Calculated properties

Crystal & Method & Remark & Result \\
\hline
amorphous In-Zn oxide (In:Zn = 1:3) & DFT-r2SCAN & a learned potential made the glass & proportion of Zn atoms with CN = 3 2 %; proportion of Zn atoms with CN = 4 83 %; proportion of Zn atoms with CN = 5 14 %; proportion of Zn atoms with CN = 6 0 % \\
non-crystalline In-Zn oxide with In and Zn in a 1:5 molar ratio & DFT-r2SCAN & a learned potential made the glass & proportion of Zn atoms with CN = 3 2 %; proportion of Zn atoms with CN = 4 85 %; proportion of Zn atoms with CN = 5 13 % \\
amorphous InGaZnO4 of low density (5.24 g/cm³) & DFT-r2SCAN & a learned potential made the glass & proportion of Zn atoms with CN = 3 7 %; proportion of Zn atoms with CN = 4 83 %; proportion of Zn atoms with CN = 5 10 % \\
amorphous Ga-Zn oxide (Ga:Zn = 2:1) & DFT-r2SCAN & a learned potential made the glass & proportion of Zn atoms with CN = 3 4 %; proportion of Zn atoms with CN = 4 81 %; proportion of Zn atoms with CN = 5 12 %; proportion of Zn atoms with CN = 6 2 % \\